Calculated properties

* Co₂YGe₂(100) surface [I4/mmm], 7.8 Å film: r2SCAN+rVV10 (remark: doubtful: it includes the strain energy of another functional's geometry) surface formation energy 2.2 J/m²
* titanium orthosilicate [C2], B_{Si}, 1 in 6: DFT (PBEsol) lattice parameter a 5.519 Å, cell length b 9.477 Å, lattice parameter c 8.924 Å, average nearest-neighbor distance at the 4-coordinate dopant site 1.453 Å, ΔV/V (per-atom volumes) -5.136 %